DFT results

monoclinic Ca₃AuSi₃ [C2/m] | r²SCAN | closest Si–Si contact distance: 2.33 Å | minimum gold–silicon bond distance d_min: 2.54 Å | minimum calcium–silicon bond distance d_min: 3.06 Å | minimum calcium–gold bond distance d_min: 3.09 Å
monoclinic C₃H₂Cl₃N₃ [P2₁/c] | r2SCAN+rVV10 | minimum hydrogen–nitrogen bond distance d_min: 1.02 Å | minimum carbon–nitrogen bond distance d_min: 1.17 Å | closest C–C contact distance: 1.54 Å | minimum carbon–chlorine bond distance d_min: 1.76 Å
orthorhombic YZr₅Si₅O₂₀(PO₄) [C222] | r²SCAN | minimum phosphorus–oxygen bond distance d_min: 1.54 Å | minimum silicon–oxygen bond distance d_min: 1.62 Å | minimum zirconium–oxygen bond distance d_min: 2.12 Å | minimum yttrium–oxygen bond distance d_min: 2.24 Å
rhombohedral Ba₆IrPtAu₂ [R3] | r²SCAN | minimum barium–iridium bond distance d_min: 3.05 Å | minimum barium–platinum bond distance d_min: 3.17 Å | minimum barium–gold bond distance d_min: 3.29 Å
monoclinic Ba₃ScNp₂O₉ [Cm] | r2SCAN+U | minimum neptunium–oxygen bond distance d_min: 2.08 Å | minimum scandium–oxygen bond distance d_min: 2.08 Å | minimum barium–oxygen bond distance d_min: 2.81 Å
rhombohedral Cu₃Ag [R3̄m] | r²SCAN | closest Cu–Cu contact distance: 2.50 Å | closest Ag–Ag contact distance: 2.67 Å
YPt3O6 [Cmmm] | r²SCAN | minimum platinum–oxygen bond distance d_min: 1.99 Å | minimum yttrium–oxygen bond distance d_min: 2.30 Å
RbCdAsO4 [P21/m] | r²SCAN | minimum arsenic–oxygen bond distance d_min: 1.68 Å | minimum cadmium–oxygen bond distance d_min: 2.30 Å | minimum rubidium–oxygen bond distance d_min: 2.74 Å
monoclinic K₂ZnBr₃Cl [P2₁/m] | r2SCAN+rVV10 | minimum zinc–chlorine bond distance d_min: 2.24 Å | minimum zinc–bromine bond distance d_min: 2.40 Å | minimum potassium–chlorine bond distance d_min: 3.10 Å
tetragonal Ca₂Ni₃RhSb₄ [P4̄m2] | r²SCAN | minimum nickel–antimony bond distance d_min: 2.49 Å | minimum rhodium–antimony bond distance d_min: 2.60 Å | minimum calcium–nickel bond distance d_min: 3.32 Å
tetragonal ScRhIrSn [I4̄m2] | r²SCAN | minimum rhodium–tin bond distance d_min: 2.79 Å | minimum scandium–iridium bond distance d_min: 2.79 Å | minimum scandium–rhodium bond distance d_min: 2.79 Å
triclinic USe₂Br₂ [P1̄] | r2SCAN+rVV10 | closest Se–Se contact distance: 2.33 Å | minimum uranium–bromine bond distance d_min: 2.87 Å
Rb2KTaSe4 [I-42m] | r2SCAN+rVV10 | minimum tantalum–selenium bond distance d_min: 2.41 Å | minimum potassium–selenium bond distance d_min: 3.23 Å | minimum rubidium–selenium bond distance d_min: 3.37 Å
tetragonal Fr₂NiF₄ [I4/mmm] | r2SCAN+U | minimum nickel–fluorine bond distance d_min: 1.97 Å | minimum francium–fluorine bond distance d_min: 3.02 Å
tetragonal ordered Hf₀.₂₅Zr₀.₇₅Fe [P4/mmm] | r²SCAN | minimum hafnium–iron bond distance d_min: 2.73 Å | minimum zirconium–iron bond distance d_min: 2.75 Å
hexagonal Hf [P6₃/mmc] | r²SCAN | closest Hf–Hf contact distance: 3.15 Å